formula & symmetry & theory & remark & result & expt. \\
\hline
calcium stannate & Pnma, No. 62 & DD-PBE0 & - & calculated bandgap 4.97 eV & optical gap = 4.44 eV (perovskite) \\
Zr8LiPdAg2 & I4/mmm & r2SCAN & - & average volume per atom 20.8 Å³/atom & - \\
Ba$_{3}$CaFeRuO$_{9}$ & P3m1, No. 156 & r2SCAN & doubtful: two programs disagree under PBEsol & net magnetization 0.40 μB/atom & - \\
TiAuB & Cmcm, No. 63 & HSE06 & - & enthalpy of formation -0.73 eV/atom & - \\